Relaxed structures from a DFT study of Cu on In's site at the P core of the perfect 60° dislocation in InP (F-43m)

They can include metastable forms and reference structures, such as a clean host or a free molecule. Learned potentials proposed many of the starting structures, and made any amorphous part.

The defect in the dipole's cell (CuIn287P288), relaxed in r2SCAN:
576
Lattice="19.6787 -20.5315 -0.9592 23.5939 20.5315 0.4259 0 0 16.707" pbc="T T T"
P 23.93 -3.856 -0.066
In 19.037 -2.985 -0.077
In 26.343 -2.998 -0.059
P 16.69 -3.889 0.024
P 21.711 -7.269 0.119
P 29.094 -7.196 0.135
In 24.116 -6.418 0.087
P 31.583 -3.572 0.091
P 21.522 -17.552 0.213
In 23.985 -16.695 0.195
P 24.144 -14.119 0.22
In 26.585 -13.269 0.227
P 26.644 -10.68 0.189
In 21.78 -9.831 0.197
In 29.08 -9.811 0.214
In 16.9 -6.426 0.198
In 31.522 -6.229 0.191
P 11.407 -0.63 0.219
In 16.81 -16.687 0.275
P 16.949 -14.132 0.34
In 19.347 -13.252 0.264
P 19.378 -10.695 0.259
In 14.619 -9.852 0.393
P 14.542 -7.322 0.397
In 12.002 -3.09 0.408
In 34.215 -2.892 0.411
P 12.236 -10.706 0.528
In 9.797 -6.599 0.621
P 42.154 -0.473 0.586
In 37.476 0.436 0.621
P 7.371 -7.275 0.72
P 35.001 -0.41 0.7
P 9.714 -4.108 0.754
P 38.001 2.958 0.774
In 5.357 -2.934 0.925
In 33.446 4.075 0.944
In 35.854 7.309 0.889
P 33.435 6.583 0.999
In 1.341 0.442 1.099
P 31.092 3.184 1.072
In 30.992 10.728 1.083
P 6.04 -0.449 1.165
In 8.559 0.386 1.157
P 9.213 2.898 1.195
In 28.658 7.352 1.177
P 28.613 9.875 1.21
In 11.792 3.602 1.275
P 11.775 6.251 1.254
P 26.312 6.416 1.305
In 14.189 7.205 1.318
P 14.211 9.823 1.256
P 21.486 9.804 1.344
In 16.648 10.67 1.325
In 23.883 10.685 1.311
P 16.733 13.255 1.328
In 26.343 14.148 1.305
P 16.854 2.947 1.44
In 26.447 3.871 1.358
P 19.114 6.381 1.381
In 21.518 7.242 1.37
P 23.951 13.24 1.354
In 19.182 14.09 1.369
P 19.433 16.652 1.433
P 26.545 16.693 1.423
In 21.905 17.536 1.428
P 14.913 -0.558 1.456
P 24.107 2.95 1.468
In 19.261 3.815 1.47
In 17.257 0.394 1.626
P 22.159 -0.473 1.718
P 29.324 -0.425 1.712
In 24.523 0.417 1.708
P 20.27 -3.862 2.032
In 22.654 -3 1.995
In 31.424 0.858 2.024
P 27.682 -3.81 2.066
In 15.462 -3.012 2.084
In 30.125 -2.901 2.118
P 25.375 -7.253 2.188
In 20.484 -6.415 2.201
In 27.799 -6.388 2.206
In 20.363 -16.676 2.307
P 20.527 -14.116 2.347
In 22.947 -13.255 2.31
P 22.994 -10.685 2.286
P 30.28 -10.727 2.316
In 25.414 -9.829 2.27
P 18.102 -7.284 2.288
P 32.736 -7.163 2.304
P 17.94 -17.579 2.353
In 15.805 -13.239 2.439
In 18.188 -9.832 2.352
P 15.802 -10.7 2.472
In 13.347 -6.484 2.495
In 35.21 -6.39 2.454
P 13.171 -3.966 2.482
P 35.409 -3.81 2.506
In 11.035 -9.9 2.629
In 37.934 -2.997 2.568
P 10.992 -7.39 2.691
P 38.573 -0.487 2.701
In 41.029 0.421 2.681
In 34.05 0.689 2.831
In 6.277 -6.439 2.866
In 8.762 -3.16 2.913
In 36.949 3.924 2.876
P 6.369 -3.907 3
P 34.554 3.173 3.012
P 37.008 6.452 2.965
In 32.249 7.395 3.098
P 2.45 -0.434 3.202
In 4.916 0.463 3.238
In 29.916 4.047 3.172
P 32.199 9.911 3.156
P 9.524 -0.726 3.277
P 5.482 2.991 3.26
In 7.992 3.794 3.278
P 8.106 6.38 3.282
P 29.866 6.555 3.251
In 10.571 7.183 3.329
In 13.008 10.742 3.329
In 27.441 10.721 3.313
In 13.553 0.258 3.421
P 13.137 2.839 3.386
P 15.452 6.365 3.423
In 25.112 7.272 3.397
P 17.862 9.805 3.419
P 25.066 9.821 3.392
In 20.283 10.66 3.433
P 27.478 13.256 3.38
In 22.782 14.105 3.448
P 27.647 3.004 3.451
In 15.553 3.777 3.497
In 22.893 3.831 3.544
P 22.734 6.386 3.461
In 17.874 7.228 3.46
P 20.365 13.225 3.457
P 23.014 16.661 3.532
In 25.431 17.585 3.513
P 20.514 2.956 3.577
P 18.537 -0.467 3.756
P 25.76 -0.48 3.831
In 20.911 0.413 3.771
In 28.077 0.491 3.762
P 23.928 -3.858 4.109
In 19.028 -2.987 4.095
In 26.341 -2.999 4.117
P 16.678 -3.888 4.195
P 21.71 -7.274 4.296
P 29.095 -7.194 4.312
In 24.115 -6.42 4.264
P 31.586 -3.571 4.269
P 21.52 -17.543 4.396
In 23.978 -16.669 4.393
P 24.141 -14.101 4.406
In 19.35 -13.256 4.443
In 26.587 -13.264 4.407
P 19.378 -10.698 4.436
P 26.645 -10.676 4.367
In 21.781 -9.838 4.377
In 29.081 -9.809 4.392
In 16.894 -6.425 4.373
In 31.523 -6.228 4.369
P 11.418 -0.632 4.409
In 16.813 -16.69 4.452
P 16.951 -14.134 4.516
In 14.613 -9.848 4.569
P 14.533 -7.318 4.575
In 12.056 -3.085 4.615
In 34.223 -2.891 4.59
P 12.228 -10.699 4.706
In 9.818 -6.616 4.812
P 42.144 -0.472 4.77
In 37.48 0.434 4.798
P 7.405 -7.334 4.933
P 35.004 -0.409 4.876
P 9.798 -4.128 4.965
P 38.003 2.957 4.95
In 5.352 -2.933 5.111
In 33.444 4.082 5.12
In 35.85 7.314 5.066
P 31.091 3.185 5.249
P 33.43 6.591 5.176
P 6.039 -0.452 5.328
In 8.566 0.386 5.337
In 1.323 0.456 5.293
In 31.011 10.684 5.279
P 9.214 2.898 5.371
P 11.775 6.251 5.43
In 28.657 7.347 5.354
P 14.21 9.823 5.433
P 28.616 9.869 5.386
In 11.795 3.603 5.453
In 26.446 3.869 5.534
P 26.31 6.413 5.482
In 14.189 7.205 5.495
In 21.519 7.243 5.547
P 21.486 9.805 5.52
In 16.647 10.669 5.502
In 23.883 10.685 5.487
P 23.953 13.24 5.528
P 16.73 13.254 5.506
In 19.178 14.088 5.549
In 26.346 14.144 5.481
P 14.919 -0.56 5.633
P 16.856 2.949 5.617
P 24.106 2.949 5.644
In 19.262 3.817 5.647
P 19.115 6.382 5.558
P 19.413 16.651 5.621
P 26.547 16.692 5.587
In 21.872 17.54 5.631
In 17.26 0.397 5.803
P 22.159 -0.473 5.895
P 29.324 -0.425 5.888
In 24.523 0.416 5.884
P 20.267 -3.862 6.204
P 27.68 -3.81 6.242
In 22.652 -3.001 6.169
In 31.424 0.858 6.196
In 15.484 -3.01 6.277
In 30.124 -2.901 6.293
In 25.413 -9.83 6.45
P 25.374 -7.254 6.365
In 20.482 -6.413 6.375
In 27.798 -6.389 6.383
P 17.94 -17.579 6.534
In 20.363 -16.677 6.495
P 20.526 -14.117 6.529
In 22.948 -13.26 6.504
P 22.994 -10.689 6.47
P 30.28 -10.728 6.493
In 18.186 -9.831 6.526
P 18.1 -7.283 6.462
P 32.737 -7.163 6.482
In 15.803 -13.238 6.613
P 15.8 -10.699 6.645
In 35.21 -6.389 6.634
In 13.35 -6.477 6.683
P 13.2 -3.958 6.694
P 35.412 -3.809 6.69
In 11.038 -9.899 6.818
In 37.939 -2.997 6.763
P 11 -7.39 6.892
P 38.571 -0.486 6.883
In 41.026 0.421 6.868
In 6.286 -6.448 7.046
In 34.049 0.69 7.005
In 36.948 3.925 7.05
In 8.781 -3.173 7.087
P 37.006 6.453 7.138
P 6.386 -3.917 7.168
P 34.553 3.175 7.186
In 32.252 7.389 7.288
P 2.452 -0.438 7.379
In 4.922 0.445 7.42
P 5.485 2.977 7.438
In 29.915 4.047 7.35
P 29.867 6.555 7.429
P 32.206 9.903 7.363
P 9.524 -0.729 7.453
In 7.992 3.791 7.457
P 8.106 6.377 7.459
In 10.571 7.182 7.507
In 13.008 10.742 7.507
In 27.443 10.721 7.487
In 13.556 0.255 7.595
P 13.139 2.838 7.562
P 27.647 3.004 7.628
P 15.453 6.366 7.6
P 22.735 6.387 7.638
In 17.875 7.229 7.637
In 25.113 7.273 7.574
P 17.863 9.806 7.596
P 25.067 9.821 7.568
In 20.284 10.661 7.61
P 20.368 13.227 7.634
P 27.483 13.255 7.553
In 22.787 14.105 7.626
In 15.553 3.778 7.674
In 22.895 3.832 7.721
P 23.029 16.661 7.711
In 25.452 17.58 7.695
P 20.515 2.958 7.754
P 18.54 -0.466 7.934
In 20.912 0.415 7.948
In 28.077 0.492 7.938
P 25.76 -0.479 8.008
P 23.927 -3.856 8.285
In 19.044 -2.984 8.276
In 26.34 -2.998 8.293
In 24.114 -6.418 8.44
P 16.7 -3.888 8.381
P 31.582 -3.572 8.446
P 26.643 -10.684 8.545
P 21.708 -7.268 8.471
P 29.093 -7.197 8.489
In 31.521 -6.23 8.546
P 21.522 -17.557 8.579
In 16.809 -16.686 8.629
In 23.99 -16.716 8.591
P 24.146 -14.135 8.592
In 19.345 -13.252 8.619
In 26.584 -13.274 8.586
P 19.376 -10.694 8.611
In 21.778 -9.831 8.552
In 29.079 -9.813 8.569
In 16.901 -6.426 8.553
P 11.418 -0.622 8.585
P 16.947 -14.131 8.691
In 14.618 -9.85 8.748
P 14.542 -7.321 8.755
In 12.035 -3.078 8.809
In 34.214 -2.891 8.766
P 12.235 -10.705 8.888
In 9.803 -6.594 8.998
P 42.152 -0.472 8.952
In 37.474 0.438 8.977
P 7.387 -7.299 9.144
P 35 -0.409 9.052
P 37.999 2.96 9.126
P 9.767 -4.108 9.179
In 35.853 7.31 9.244
In 5.421 -2.981 9.313
In 33.446 4.075 9.3
P 31.091 3.183 9.426
P 33.435 6.581 9.36
P 6.057 -0.472 9.5
In 1.337 0.439 9.483
In 8.571 0.384 9.515
P 9.216 2.897 9.548
In 28.659 7.352 9.531
In 31.003 10.714 9.471
In 11.794 3.602 9.628
P 11.776 6.25 9.607
P 14.213 9.824 9.61
P 28.617 9.875 9.563
In 26.447 3.872 9.711
P 19.115 6.383 9.735
P 26.312 6.416 9.658
In 14.19 7.206 9.672
In 21.519 7.244 9.724
P 21.487 9.805 9.697
In 16.65 10.671 9.68
In 23.885 10.685 9.664
P 23.955 13.239 9.703
P 16.737 13.257 9.684
In 19.187 14.092 9.728
In 26.35 14.141 9.659
P 14.92 -0.56 9.809
P 16.856 2.949 9.794
P 24.107 2.951 9.822
In 19.262 3.817 9.824
P 19.447 16.653 9.807
P 26.585 16.684 9.76
In 21.924 17.533 9.83
In 17.26 0.397 9.98
P 22.16 -0.472 10.072
P 29.323 -0.425 10.066
In 24.524 0.419 10.061
In 22.658 -2.999 10.349
P 20.275 -3.859 10.387
P 27.679 -3.81 10.419
In 31.422 0.857 10.378
P 25.373 -7.254 10.541
In 15.489 -3.009 10.45
In 30.122 -2.901 10.47
P 22.993 -10.685 10.641
In 25.413 -9.83 10.625
P 18.105 -7.283 10.642
In 20.485 -6.411 10.553
In 27.797 -6.389 10.559
P 17.936 -17.575 10.709
In 20.36 -16.675 10.668
P 20.524 -14.115 10.702
In 22.945 -13.255 10.67
P 30.279 -10.733 10.67
In 18.188 -9.83 10.704
P 32.736 -7.165 10.658
In 15.804 -13.239 10.791
P 15.804 -10.7 10.824
In 35.21 -6.389 10.808
In 13.349 -6.484 10.858
P 13.208 -3.964 10.863
P 35.408 -3.809 10.861
In 37.933 -2.996 10.929
In 11.039 -9.896 10.993
In 41.025 0.426 11.044
P 10.998 -7.39 11.064
P 38.57 -0.485 11.057
In 6.248 -6.327 11.232
In 34.048 0.687 11.184
In 36.949 3.924 11.229
In 8.684 -3.142 11.283
P 37.009 6.451 11.317
P 34.554 3.17 11.365
P 6.264 -3.796 11.527
In 29.916 4.048 11.527
In 32.252 7.391 11.464
P 32.207 9.904 11.538
P 9.52 -0.72 11.639
P 2.47 -0.455 11.565
In 4.966 0.329 11.646
P 5.498 2.903 11.636
In 7.989 3.776 11.64
P 8.105 6.366 11.637
P 29.867 6.556 11.606
P 13.138 2.837 11.738
In 10.569 7.175 11.684
P 25.071 9.824 11.744
In 13.007 10.739 11.683
In 27.445 10.73 11.662
P 27.482 13.261 11.736
In 13.548 0.253 11.768
P 27.647 3.005 11.805
P 15.454 6.366 11.777
P 22.736 6.388 11.814
In 17.876 7.23 11.814
In 25.114 7.276 11.75
P 17.867 9.808 11.773
In 20.289 10.663 11.788
P 20.379 13.23 11.812
In 22.8 14.109 11.806
P 20.516 2.959 11.931
In 15.553 3.777 11.851
In 22.895 3.833 11.898
P 23.108 16.658 11.908
In 25.578 17.544 11.922
P 18.54 -0.465 12.111
In 20.913 0.416 12.125
In 28.077 0.493 12.116
P 25.76 -0.479 12.185
P 23.93 -3.856 12.464
In 19.042 -2.983 12.455
In 26.342 -2.998 12.471
P 21.711 -7.268 12.648
In 24.116 -6.418 12.617
P 16.698 -3.887 12.559
P 31.582 -3.572 12.622
P 21.521 -17.551 12.748
In 23.986 -16.694 12.739
P 26.644 -10.682 12.72
In 21.779 -9.831 12.728
In 29.079 -9.812 12.745
P 29.093 -7.196 12.665
In 16.902 -6.425 12.729
In 31.521 -6.23 12.722
In 16.809 -16.686 12.806
P 24.143 -14.12 12.755
In 19.347 -13.252 12.795
In 26.585 -13.271 12.759
P 19.378 -10.694 12.789
P 11.414 -0.62 12.766
P 16.949 -14.131 12.869
In 14.619 -9.851 12.925
P 14.545 -7.323 12.93
In 34.214 -2.892 12.941
In 12.032 -3.075 12.958
P 12.237 -10.706 13.062
P 42.152 -0.473 13.122
In 9.795 -6.598 13.166
P 35.001 -0.411 13.23
In 37.475 0.436 13.152
P 7.375 -7.286 13.288
P 9.765 -4.109 13.323
P 38 2.958 13.304
In 35.854 7.31 13.421
Cu 5.377 -2.964 13.464
In 33.446 4.075 13.476
P 33.436 6.581 13.534
P 31.091 3.184 13.603
In 30.995 10.725 13.634
P 6.079 -0.705 13.706
In 1.339 0.443 13.652
In 8.491 0.369 13.68
P 9.21 2.875 13.726
In 28.658 7.354 13.707
P 28.613 9.877 13.74
In 11.788 3.589 13.804
P 11.774 6.242 13.784
P 26.312 6.417 13.835
In 14.187 7.202 13.848
P 14.211 9.821 13.786
In 23.892 10.689 13.84
In 26.354 14.18 13.833
In 26.447 3.873 13.888
P 19.117 6.384 13.911
In 21.521 7.246 13.9
P 21.493 9.808 13.874
In 16.648 10.669 13.855
P 23.968 13.244 13.884
P 16.735 13.255 13.859
In 19.185 14.09 13.901
P 14.916 -0.559 13.986
P 16.856 2.948 13.971
P 24.107 2.952 13.998
In 19.262 3.817 14
P 19.434 16.653 13.97
P 26.825 16.685 13.968
In 21.905 17.533 13.977
P 22.16 -0.472 14.249
P 29.323 -0.425 14.242
In 17.258 0.396 14.156
In 24.524 0.419 14.238
In 22.657 -2.999 14.527
P 20.274 -3.86 14.564
P 27.68 -3.81 14.596
In 15.478 -3.008 14.624
In 30.123 -2.9 14.647
In 31.423 0.858 14.553
P 25.374 -7.253 14.718
In 20.486 -6.412 14.73
In 27.798 -6.389 14.736
In 20.361 -16.674 14.839
In 22.946 -13.253 14.842
P 22.993 -10.684 14.817
P 30.28 -10.731 14.846
In 25.414 -9.829 14.801
P 18.106 -7.284 14.818
P 32.736 -7.165 14.834
P 17.937 -17.576 14.885
P 20.525 -14.114 14.878
In 18.189 -9.831 14.881
In 15.806 -13.239 14.968
P 15.805 -10.701 15.001
In 13.35 -6.484 15.028
In 35.21 -6.39 14.984
P 13.191 -3.965 15.026
P 35.407 -3.81 15.037
In 37.932 -2.996 15.101
In 11.038 -9.899 15.165
P 10.997 -7.391 15.23
P 38.57 -0.486 15.233
In 41.026 0.424 15.214
In 6.229 -6.324 15.361
P 6.228 -3.753 15.403
In 8.677 -3.121 15.392
In 34.048 0.687 15.36
In 36.949 3.923 15.406
P 34.555 3.169 15.541
P 37.01 6.45 15.494
In 32.25 7.393 15.635
P 2.478 -0.456 15.725
In 4.969 0.384 15.714
In 29.916 4.049 15.703
P 32.204 9.908 15.699
P 9.514 -0.711 15.797
P 5.495 2.941 15.774
In 7.991 3.784 15.803
P 8.106 6.372 15.811
P 29.866 6.557 15.782
In 27.442 10.726 15.841
In 13.55 0.255 15.949
P 13.136 2.836 15.917
In 10.57 7.178 15.858
In 25.113 7.274 15.928
P 17.865 9.807 15.949
P 25.068 9.823 15.924
In 13.007 10.74 15.859
P 27.473 13.259 15.91
P 27.647 3.005 15.982
In 15.552 3.776 16.027
P 15.452 6.364 15.953
P 22.735 6.387 15.991
In 17.875 7.229 15.99
In 20.287 10.661 15.962
P 20.374 13.227 15.986
In 22.793 14.108 15.975
P 23.077 16.658 16.044
In 25.536 17.546 15.985
P 20.515 2.958 16.107
In 22.894 3.832 16.074
P 18.538 -0.467 16.287
In 20.911 0.414 16.302
In 28.078 0.493 16.292
P 25.76 -0.479 16.361
